| crystal | space group | system | measured | theory | remark | result |
|---|---|---|---|---|---|---|
| isolated slab with 7 metal-atom layers built from bulk ferroelectric Pca21 ZrO2 in the (010) orientation | - | polar c axis, bare surfaces | - | HSE06 on r2SCAN+rVV10 geometries | not checked against measurements | surface energy per unit area (mean of both faces) 1.77 J/m²; energy above the bulk monoclinic (P21/c) polymorph 484.9 meV per cation; parent-crystal ΔE vs. bulk monoclinic (P21/c) 62.7 meV per cation; absolute vacuum-level difference between the two surfaces 0.12 eV |
| MoSi2 (211) | I4/mmm | outer planes as cut: Mo/Si/Si/Mo at depths of 0.0/0.5/0.9/1.4 Å, axes: 3.2 × 3.2 × 7.9 Å | - | rev-vdW-DF2 | not checked against measurements | surface energy per unit area (at mid-range chemical potentials) 3.14 J/m²; surface energy per unit area (Si-poor limit) 2.99 J/m²; surface energy per unit area (Si-rich limit) 3.29 J/m² |
| unsupported (11-20) nanosheet of 6 cation layers taken from the wurtzite polymorph of ZnO (P6_3mc) | - | clean slab | - | LDA on r2SCAN+rVV10 geometries | not checked against measurements | surface energy per unit area (mean of both faces) 1.22 J/m²; total energy minus that of bulk wurtzite (B4, P63mc) 368.6 meV per cation; absolute vacuum-level difference between the two surfaces 0.01 eV |
| a free-standing (110) film of 4 cation layers cut from polar orthorhombic (Pca21) HfO2 | - | polar axis c, bare | - | r2SCAN on r2SCAN+rVV10 geometries | not checked against measurements | surface energy per unit area (mean of both faces) 1.74 J/m²; energy above the bulk monoclinic (P21/c) polymorph 1054.2 meV per cation; parent-crystal ΔE vs. bulk monoclinic (P21/c) 61.7 meV per cation; absolute vacuum-level difference between the two surfaces 0.00 eV |
| Al2Cu (211) | I4/mcm | outer planes as cut: Cu/Al/Al/Al at depths of 0.0/0.2/0.5/0.7 Å, axes: 6.0 × 6.0 × 4.9 Å | - | r2SCAN+rVV10//rev-vdW-DF2 | not checked against measurements; in this method the crystal is unstable against its neighbouring phases | surface energy per unit area 1.40 J/m² |
| NiSi (001) | Pnma | outer planes as cut: Si/Ni/Ni/Si at depths of 0.0/0.6/1.3/1.9 Å, axes: 5.2 × 3.4 × 5.6 Å | - | r2SCAN+rVV10//rev-vdW-DF2 | not checked against measurements | surface energy per unit area 2.31 J/m² |
| TiN | Fm-3m | (223) surface, unreconstructed, vicinal to N-ended (111), second lowest-energy edge termination in PBEsol at midway chemical potentials, whose least coordinated atom is Ti with 3 neighbours, with 1.3 fewer N atoms per period than the crystal and its terraces would have | - | LDA on rescaled PBEsol geometries | not checked against measurements | surface energy per unit area (chemical potentials midway between the pure elements' limits) 3.71 J/m² |
| CoSi (110) | P213 | outer planes as cut: CoSi/Co/Co/CoSi at depths of 0.0/0.7/0.9/1.6 Å | - | RPBE//rev-vdW-DF2 | not checked against measurements | surface energy per unit area (at mid-range chemical potentials) 2.30 J/m² |
| free-standing rutile (P42/mnm) SnO2(101) slab with 6 cation layers | - | with 1 × (2 N in place of 3 O) per side per cell, in-plane cell area 27 Å² | - | one-shot HSE06 on r2SCAN+rVV10 orbitals and geometries | not checked against measurements | surface energy per unit area (mean of both faces, relative to the crystal and free NH3 and H2O at 0 K) 3.90 J/m²; energy relative to the bulk rutile (P42/mnm) phase and free NH3 and H2O at 0 K 1102.9 meV per cation; E_sub per 2 N replacing 3 O (bare film reference, NH3 source, H2O by-product, negative if favorable) 3.834 eV; shift in bulk-based ionization potential from the bare-slab value (averaged over both surfaces) -0.64 eV |
| Pt (111) | Fm-3m | non-reconstructed | Pt (Fm-3m): mean surface energy = 2.28 J/m² (solid at melting point) | RPBE on rescaled PBEsol geometries | not checked against measurements | surface energy per unit area 1.27 J/m² |
| NiSi2 (110) | Fm-3m | - | - | optB88-vdW//rev-vdW-DF2 | not checked against measurements; in this method the crystal is unstable against its neighbouring phases | surface energy per unit area 1.15 J/m² |
| Al3Nb (103) | I4/mmm | outer planes as cut: Al/Nb/Al/Al at depths of 0.0/0.6/1.2/1.7 Å, axes: 3.8 × 3.8 × 8.6 Å | - | rev-vdW-DF2 | not checked against measurements | surface energy per unit area (at mid-range chemical potentials) 2.71 J/m²; surface energy per unit area (Al-poor limit) 2.64 J/m²; surface energy per unit area (Al-rich limit) 2.78 J/m² |